Q: What does SevenNet-l3i5 (machine-learned potential) give for HgMgS2 (space group P3m1, trigonal) (+2% uniaxial strain along [0001])?
A: The V/N is 25.3 Å³/atom.